DFT results

When Al(N(CH₃)₂)F₂* → AlF₂* + N(CH₃)₂* over the Al/Ru-terminated RuAl (110) surface is calculated with rev-vdW-DF2, the length of the breaking Al-N bond in the transition state is 2.21 Å, the magnitude of the imaginary vibrational wavenumber at the saddle point, slab kept rigid is 44 cm^-1, the net atomic Bader charges summed over the adsorbate in the transition state is -0.15 e and the ZPE correction to the forward barrier is -0.04 eV.